{"formula": "SrSc4Cu5", "sg": "P4/mmm", "xc": "r2SCAN meta-GGA", "interband ε2 (3 eV)": 7.6, "interband ε2 (5 eV)": 7.5}